{"compound": "bare Si(111)-(2×2) surface with adatoms", "system": "reaction SiH2Cl2(g) → SiHCl2* + H* (dissociative adsorption; SiHCl2 goes to the Si adatom and H to the Si rest atom) at an adatom and the nearest rest atom (bare Si and bare Si), 1.54 nm² cell", "method": "rev-vdW-DF2//r2SCAN+rVV10", "remark": "r2SCAN+rVV10 missed its lab check on barriers", "activation energy with respect to the adsorbed reactant [eV]": 0.60, "apparent barrier referenced to separated reactants [eV]": 0.21, "reverse activation barrier Ea(rev) [eV]": 1.92, "Ea,overall (largest energy increase from any state to a later one) [eV]": 0.60}
{"compound": "fragmentation pathway [OsO2Cl]⁺ → OsO2 + [Cl]⁺ (gas phase)", "method": "ωB97M-V//ωB97X-D3(BJ)", "remark": "not checked against measurements", "dissociation energy at 0 K [eV]": 7.08}
{"compound": "Si0.5Ge0.5(100)(2×1) surface with one hydrogen atom bonded to each end of every dimer", "system": "C atom (in C6H18HfN3; bonded to 3 H and N; one of 6 alike) of the adsorbed product of the step Si-H* + Hf(NMe2)4 → Si-Hf(NMe2)3* + HNMe2, coverage 0.82 per nm²", "method": "r2SCAN+rVV10", "remark": "one random arrangement of the alloy; the product may have lower forms", "distance from C to its nearest bonded H neighbour [Å]": 1.09, "maximum bond distance r_max(C–H) [Å]": 1.10, "d_C-N [Å]": 1.44, "perpendicular height above the outermost heavy atom of the adsorbate-free substrate [Å]": 4.7}
{"compound": "orthorhombic (Pca2_1) Hf0.5Zr0.5O2(001) ferroelectric capacitor with Ti-terminated TiN(111) electrodes at zero bias", "system": "8 cation planes thick, ordered alloy, rock-salt TiN strained to fit the film, abrupt single-domain model, polarization counted from cubic fluorite", "method": "r2SCAN+rVV10", "remark": "not checked against measurements; the film became distorted at an interface", "polarization along the film normal for the mid-film structure at zero electric field, with respect to cubic fluorite [μC/cm²]": 49.5, "electric flux density at the center of the film [μC/cm²]": 48.6, "out-of-plane strain ε33 at the film's midplane (reference: bulk at the same in-plane lattice) [%]": 0.2, "bulk value of the average out-of-plane cation–anion polar shift [Å]": 0.29}
{"compound": "HNEt2 adsorbed on bare Ge(100), with buckled dimers (p(2×2))", "system": "coverage 0.78 per nm², intact", "method": "r2SCAN+rVV10", "minimum N-Ge distance between adsorbate N and surface Ge [Å]": 2.11, "largest change in C-N bond length on adsorption [Å]": 0.035, "largest change in C-H bond length on adsorption [Å]": -0.013}
{"compound": "m-HfO2", "system": "W on the Hf site (WHf), charge -2, spin 1, about C1 symmetry, nucleus: Hf with 7 O at 2.04 to 2.32 Å, 2.87 Å from the atom with the most spin", "method": "r2SCAN on HSE06 geometries", "remark": "this charge is never the stable one", "atomic spin population (Voronoi partitioning) [electrons]": -0.052}
{"compound": "ZrO2 in the antipolar Pbca structure, dual-substituted on the cation sublattice with 6.25% Y and 6.25% Ta", "system": "stress-free, one quasi-random Zr28Y2Ta2O64 cell", "method": "r2SCAN+rVV10", "cell volume divided by the number of cation sites [Å³]": 33.75}
{"compound": "(10-10) face of beta-Si3N4, initially unpassivated, after 2.3 N per square nanometer are each substituted with 3 Cl", "system": "reaction N(surface) + 3 HCl(g) → 3 Cl(surface) + NH3(g), 1.32 nm² cell", "method": "rev-vdW-DF2//r2SCAN+rVV10", "remark": "not checked against measurements; a rebuilt layer, which a real surface needn't reach", "average reaction energy from zero to this coverage [eV]": -4.63, "mean ΔE_rxn from 1.5 nm⁻² up to this coverage [eV]": -3.13}
{"compound": "[Zr(C6H5O7)(OH)(H2O)4] dissolved in water", "system": "square antiprismatic, singlet, ligand bound by 1 alcohol O and 2 carboxyl O, protonated at carboxyl O; ligand, in any protonation state: citrate", "method": "B3LYP-D4/C-PCM with 12 explicit outer waters", "mean bond length from Zr to the ligand's alcohol O [Å]": 2.092, "average Zr–O(carboxyl) bond length [Å]": 2.224, "average Zr–OH bond length [Å]": 2.055, "mean bond length ⟨Zr–Ow⟩ [Å]": 2.323, "number of H-bonds donated to outer-shell waters": 8, "number of hydrogen bonds donated to the solute by outer-shell water molecules": 7}
{"compound": "amorphous SiBCN with 8% H (modelled as Si28B24N54C8H10)", "system": "reaction B-C + NH3 → B-NH2 + H-C of one molecule with one B-C bond, at one 1.62 Å bond picked as typical, with the attacked B bonded to 2 N and 1 C, and the leaving C to 3 B and 1 Si at angles of 104°, 113° and 133° to the bond, at the transition state", "method": "r2SCAN+rVV10", "remark": "the glass is a bond-switching model", "magnitude of the imaginary frequency with all other glass atoms fixed [1/cm]": 1114, "internuclear distance r between the attacked boron and the leaving carbon [Å]": 2.71, "distance between the attacked B and the N of the molecule [Å]": 1.50, "N(molecule)–H(transferred) distance [Å]": 1.28, "interatomic distance between the departing C and the migrating H [Å]": 1.41}
{"compound": "gas-phase reaction cyclo[C(CH2CH3)(SiH3)CHCHCHCH] → cyclo[CH(CH2CH3)CHCHCHCH] + SiH2", "method": "RPBE//PBE0-D3(BJ)", "remark": "not checked against measurements", "molar enthalpy of reaction at 298 K [kJ mol⁻¹]": 213.7}
{"compound": "dissociative electron attachment to gas-phase VCl producing V⁻ and Cl", "method": "ωB97M-V//ωB97X-D3(BJ)", "remark": "not checked against measurements", "thermochemical threshold at 0 K [eV]": 3.82}
{"compound": "dipolar dissociation (DD) channel e⁻ + ZrF3Cl → Cl⁻ + [ZrF3]⁺ + e⁻ (gas phase)", "method": "r2SCAN-D4//ωB97X-D3(BJ)", "remark": "not checked against measurements", "thermochemical threshold at 0 K [eV]": 9.40}
{"compound": "the Cu adatom on Al/Cu-terminated D513 Cu2Al3(10-10)", "system": "ideal cut, lowest-energy termination", "method": "RPBE", "remark": "not checked against measurements; its lowest form is Cu on Al's site plus Al adatom; a lower form of the defect may exist; this ideal face wouldn't be stable in equilibrium", "300 °C effective formation energy referred to the bulk crystal at stoichiometry [eV]": 0.40}
{"compound": "the reaction SiClN(C(CH3)(NCH3))(CH3)* → SiN(C(CH3)(NCH3))(CH3)* + Cl* on Si-terminated NiSi2(111)", "method": "harmonic transition-state theory on RPBE//rev-vdW-DF2", "log₁₀ of the forward rate constant kf (s⁻¹) at 200 °C": 7.5, "log₁₀ of the forward rate constant kf (s⁻¹) at 300 °C": 8.3, "log₁₀ of the forward rate constant kf (s⁻¹) at 400 °C": 8.8, "log10 of the reverse rate constant in s⁻¹ at 300 °C, per site at unit coverages": 5.5}
{"compound": "amorphous InGaZnO4 of low density (5.53 g/cm³)", "system": "Ga atom (bonded to 4 O; 3.74 Å from the defect) at interstitial H (charge -1; as a hydroxyl; nearest metals In at 2.6 Å, In at 2.7 Å, In at 2.9 Å, Ga at 3.1 Å and In at 3.3 Å)", "method": "DFT (r2SCAN)", "remark": "not checked against measurements; a learned potential made the glass; metals trap two of the electrons, and in HSE06 such forms are almost never as stable as charge +1; without the cell's charged background, about 0.2 eV higher per unit of positive charge; with the core hole its sign may differ", "ΔEB(Ga 1s, initial state) with respect to the pristine-film Ga average [eV]": 0.09, "initial-state Ga 1s core-level binding energy shift relative to the same atom in the defect-free structure [eV]": 0.01}